DFT results

According to r2SCAN+rVV10, a monolayer of NbOCl₂ isostructural with NbOI₂ (relaxed from a polar start) has a lattice constant along the metal-oxygen chain axis of 3.866 Å, a lattice constant along the halogen-bridged axis of 6.680 Å and a metal dimerization (long minus short metal-metal distance across the halogen bridges) of 0.826 Å.
According to r2SCAN meta-GGA, a monolayer of NbOBr₂ isostructural with NbOI₂ (at +1% biaxial strain, relaxed from a polar start) (remark: not checked against measurements) has a lattice constant along the metal-oxygen chain axis of 3.924 Å, a lattice constant along the halogen-bridged axis of 7.103 Å, a geometric thickness (between the outermost planes of atomic centers) of 4.18 Å, a metal dimerization (long minus short metal-metal distance across the halogen bridges) of 1.033 Å, an in-plane component of the 2D polarization of 172 pC/m and a mean effective charge of a metal cation over its polar off-centre shift of 9.2 e.